| crystal | symmetry | system | theory | direction-averaged hole mass mh (harmonic mean) [m_e] |
|---|---|---|---|---|
| rhombohedral silicon monophosphide | R3m, No. 160 | sheet, 1 layer | rVV10 | 2.974 |